With DFT-PBE, we obtain for Cd2SnGeO6 (R3) (remark: without LO-TO splitting) a highest optical phonon frequency at Γ of 667 cm⁻¹.
Calculations on Ti4AlC2As (P-6m2) with DFT-r2SCAN yield a ΔEf of -0.9 eV atom⁻¹.
Calculations on Sr2MgReO6 (Fm-3m, No. 225) (+4.5% shear strain between [001] and [110]) with DFT-PBE yield a net magnetization of 0.1 Bohr magnetons per atom.
With DFT-PBE, we obtain for spinel Sn3N4 (Fd-3m) a total-energy difference E − E_P63/m of -100.8 meV/atom.
With DFT-PBE, we obtain for Ti (P6/mmm) (+0.8% biaxial strain in the (11-20) plane) a DOS within ~0.2 eV of EF of 1.007 states/eV per atom, an energy relative to the unstrained structure of 1.593 meV/atom and an avg. in-plane stress (+ = tension) of 1.757 GPa.
Calculations on ordered Ba0.5Sr0.5HfO3 (Imm2, No. 44) with BLYP yield a volume of 15 Å3/atom.
With DFT-PBEsol, we obtain for Mn3NiO (P4/mmm, No. 123) a net magnetization of 1.5 Bohr magnetons per atom.
With DFT-PBE, we obtain for AgMo7 (Im-3m) a volume of 16 Å3/atom.
With DFT-PBEsol, we obtain for HfMn3Fe3Ge6 (P2, No. 3) (+1% uniaxial strain along [100]) a maximum first-shell bond length around germanium of 2.719 angstrom and a mean strain normal to the load axis of -0.218 %.
Calculations on WSiC2 (P3m1, No. 156) (+2.4% biaxial strain in the (10-10) plane, other dimensions held) with DFT-PBE yield an average nearest-neighbour interatomic distance of 1.976 angstrom, a shortest W nearest-neighbour distance of 2.061 angstrom and a maximum first-shell bond length around tungsten of 2.167 angstrom.
Calculations on Hf3Si3N8 (P-6, No. 174) with DFT-PBE yield a mh* (harmonic average over directions) of 3.613 m0.
Calculations on PtAu (P-6m2) with DFT-r2SCAN yield a longitudinal sound velocity vl (polycrystalline) of 3.709 km s⁻¹, a polycrystalline transverse sound velocity of 1.576 km s⁻¹ and a Debye temperature ΘD from the average sound velocity of 208.7 K.